DFT results

[HSE06 hybrid DFT] TiNbN (P4/nmm, tetragonal): elastic constant C33 = 399.1 GPa, elastic constant C44 = 89.25 GPa, Poisson's ratio (Hill average) = 0.314, longitudinal speed of sound in a polycrystal = 7.441 km/s, transverse speed of sound in a polycrystal = 3.874 km/s, elastic Debye temperature = 554.9 K
[GGA-PBEsol] CaAlSi (I41md, tetragonal): elastic constant C33 = 158.6 GPa, elastic constant C44 = 42.96 GPa, Drude plasma energy (mean over directions) = 3.954 eV, Drude plasma energy (in the basal plane) = 4.114 eV, Drude plasma energy (along c) = 3.612 eV, resistivity times mean free path, ρλ (mean over directions) = 18.70 10⁻¹⁶ Ω m²
[GGA-PBEsol] Rh4CuAl5 (P-6m2): elastic constant C33 = 310.7 GPa, elastic constant C44 = 91.82 GPa, Poisson's ratio (Hill average) = 0.298, longitudinal speed of sound in a polycrystal = 6.084 km/s, transverse speed of sound in a polycrystal = 3.262 km/s, elastic Debye temperature = 452.3 K
[GGA-PBEsol] Sc4S (R-3m, rhombohedral): elastic constant C33 = 131.6 GPa, elastic constant C44 = 23.93 GPa, Poisson's ratio (Hill average) = 0.295, longitudinal speed of sound in a polycrystal = 5.725 km/s, transverse speed of sound in a polycrystal = 3.086 km/s, elastic Debye temperature = 366.9 K
[GGA-PBEsol] silver aluminum diselenide (P42/m, tetragonal): elastic constant C33 = 46.30 GPa, elastic constant C44 = 2.03 GPa, Poisson's ratio (Hill average) = 0.302, longitudinal speed of sound in a polycrystal = 2.029 km/s, transverse speed of sound in a polycrystal = 1.080 km/s, elastic Debye temperature = 118.2 K
[GGA-PBEsol] ScC3O6H3 (R3m, rhombohedral): elastic constant C33 = 126.0 GPa, elastic constant C44 = 32.29 GPa, Poisson's ratio (Hill average) = 0.323, longitudinal speed of sound in a polycrystal = 7.158 km/s, transverse speed of sound in a polycrystal = 3.661 km/s, elastic Debye temperature = 598.7 K
[GGA-PBEsol] Mn2Nb5 (R-3m, rhombohedral): elastic constant C33 = 291.3 GPa, elastic constant C44 = 80.95 GPa, Poisson's ratio (Hill average) = 0.352, longitudinal speed of sound in a polycrystal = 5.773 km/s, transverse speed of sound in a polycrystal = 2.758 km/s, elastic Debye temperature = 371.0 K
[GGA-PBEsol] CuAl5 (I4/mcm, tetragonal): elastic constant C33 = 162.0 GPa, elastic constant C44 = 42.55 GPa, Poisson's ratio (Hill average) = 0.306, longitudinal speed of sound in a polycrystal = 6.417 km/s, transverse speed of sound in a polycrystal = 3.389 km/s, elastic Debye temperature = 446.5 K